α-quartz silicon dioxide, F-N pair (Fᵢ–N(O)), net spin 0 μB at charge 0 and 1 μB at charge -1; DFT-HSE06 (remark: a lower electronic state was found; such energies were too low in their lab check); vertical photoionization energy (electron release from charge -1): 6.94 eV; vertical emission energy if radiative (hole capture at charge -1): 0.88 eV
monoclinic ZrO2 [P21/c], La on Zr's site next to a vacancy of O, charge -2, spin 1/2, on the O site with 3 Zr at a mean 2.09 Å, about C1 symmetry, nucleus: Zr with 7 O at 2.11 to 2.26 Å, 3.27 Å from the atom with the most spin; DFT-HSE06 (remark: hardly checked against measurements for such a metal; much of the isotropic part may be the PAW potential's error; the isotropic part is numerically unsure by about 3 MHz; the orbital term is left out, and may be large; the isotropic part lacks core polarization); isotropic ⁹¹Zr hyperfine coupling a: 26.6 MHz
4H-silicon carbide [No. 186], Ti-As pair (Ti(Si)–As(Si)), 4H polytype, charge 0, spin 1/2, on the hexagonal site of Si and the quasi-cubic site of Si, about Cs symmetry, nucleus: Si with 4 C at 1.83 to 1.90 Å, 3.11 Å from the atom with the most spin, mean of 2 alike; DD-PBE0 on HSE06 geometries; net spin on the atom (in its Voronoi cell): 0.007 electrons
aqueous conversion of [Hf(C9H6NO)(OH)(H2O)5]²⁺ (dodecahedral, singlet, ligand bound by 1 phenolic O and 1 ring N) to [Hf(C9H7NO)(OH)2(H2O)4]²⁺ (capped trigonal prismatic, singlet, ligand bound by 1 phenolic O, protonated at ring N), balanced by liquid water; ligand, in any protonation state: 8-hydroxyquinolinate; r²SCAN-D4/SMD//B3LYP-D4 with no outer waters (remark: not checked against measurements); standard Gibbs energy change at 25 °C: -5.0 kJ/mol
rutile stannic oxide, H-Ga pair (Hᵢ–Ga(Sn)), charge +1, spin 1/2, about C1 symmetry, nucleus: Sn with 6 O at 2.06 to 2.07 Å, 4.77 Å from the atom with the most spin; DFT-HSE06; net spin on the atom (in its Voronoi cell): 0.000 electrons
SiHMe3 adsorbed on hydroxylated bixbyite In2O3(111), with 3.4 bridging OH per nm², coverage 0.56 per nm², intact; r²SCAN+rVV10 (remark: at best metastable, as a reacted form is lower in r2SCAN+rVV10); net Bader charge on the adsorbate: -0.01 e; vacuum level shift on adsorption: -0.10 eV
a-InGaZnO (In:Ga:Zn = 1:3:2), Ga atom (bonded to 5 O; 3.18 Å from the defect) at an O vacancy with one H 3.8 Å away (charge -1; as H on metal; the missing O was bonded to 3 Ga; the metals nearest to the vacant site are Ga at 1.4 Å, In at 2.1 Å, Zn at 2.4 Å, Ga at 3.3 Å and Ga at 3.4 Å); DFT-r2SCAN (remark: not checked against measurements; a learned potential made the glass; metals trap two of the electrons, and in HSE06 such forms are almost never as stable as charge +1; without the cell's charged background, about 0.2 eV higher per unit of positive charge; with the core hole its sign may differ); initial-state Ga 1s binding-energy shift (relative to its element's mean in the defect-free film): -0.25 eV; initial-state Ga 1s binding-energy shift (relative to the same atom without the defect): -0.10 eV
hexagonal lanthanum(III) oxide [No. 164], Fe on the La site, net spin 5 μB at charge 0 and 4 μB at charge -1; DFT-r2SCAN (remark: this method missed its lab check); transition level above valence band (0/-1): 2.68 eV; transition level below conduction band (0/-1): 1.55 eV
HCOOH* → HCOO* + H* on Mo(110) precovered with 2.7 CH₂CHCH₂/nm², 1.12 nm² cell; optB88-vdW//rev-vdW-DF2 (remark: the same calculation in rev-vdW-DF2 missed its lab check on clean surfaces' barriers; further bonds break past the saddle); activation barrier from the adsorbed reactant: 0.45 eV; reverse activation barrier from the separately adsorbed products: 1.69 eV; energy of the transition state less that on the clean surface, both relative to the gas: -0.09 eV
the reaction IrF* → Ir* + F* on Si-terminated IrSi(011) (axes b < a < c) precovered with 5.1 F per nm², 1.57 nm² cell; optB88-vdW//rev-vdW-DF2 (remark: this method puts whole depositions too far uphill; the surface itself rearranges; the layer rearranges into a higher form than its reference, and a lower one may exist; an adsorbed state may be short-lived); reaction energy (each species adsorbed separately): -0.01 eV
Sb on the Si site at the Pnma NiSi(010)/Ta-terminated WC-type TaN(0001) coincidence interface, one solute atom per 1.42 nm², matched at 5:19 surface cells, rotated by 7.4°, TaN strained by 3.5% and -3%; DFT-r2SCAN (remark: this method missed its lab check; an idealized interface, with no sites tried inside the TaN; the host has moments that may be an artifact; the conductor would break within itself first); Rice-Wang change in the work of separation per solute atom (negative if embrittling) (solute on the NiSi fracture surface): -1.81 eV; change in the work of separation per area (solute on the NiSi fracture surface): -0.20 J/m²
non-crystalline In-Zn oxide of metal composition In:Zn = 2:1, In atom (neighbours O at 2.07, 2.18, 2.18, 2.20 and 2.32 Å; H at 2.00 Å; nearest metal In at 3.06 Å; 2.0 Å from the defect) at an O vacancy holding one H (charge 0; as H on metal; the missing O was bonded to 3 In; nearest metals In at 1.8 Å, In at 2.3 Å, In at 2.3 Å, Zn at 3.1 Å and In at 3.5 Å); LAK on r²SCAN geometries (remark: a learned potential made the glass; it may ionize in a larger cell; this form is never the stable one in HSE06); net s spin on the atom (in its PAW sphere): 0.011 electrons; net p spin on the atom (in its PAW sphere): 0.015 electrons; net d spin on the atom (in its PAW sphere): 0.009 electrons